First-principles data

1. TiNbC [P3m1], P3m1 order with 25% unlike pairs: PET-OMat-S (machine-learned potential) configurational energy relative to the ordered P-3m1 structure containing 12% unlike pairs 6.763 meV/atom
2. ordered InP0.5As0.5 [P-3m1, No. 164], P-3m1 order with 25% unlike pairs: SCAN+rVV10 (remark: doubtful: it includes the strain energy of another functional's geometry) configurational energy relative to the ordered P-3m1 structure containing 12% unlike pairs -1.113 meV/atom